DFT results

| Crystal | Space group | System | Functional | Remark | Equilibrium activation energy of diffusion as an interstitial, from its most stable site (Ti-rich) [eV] | Equilibrium activation energy of diffusion as an interstitial, from its most stable site (Si-rich) [eV] |
|---|---|---|---|---|---|---|
| TiSi₂ | Cmcm | Co impurity, chemical potentials bounded by the elemental phases or spontaneous vacancy formation, competing compounds not considered | PBEsol on r2SCAN geometries | not checked against measurements | 4.46 | 3.70 |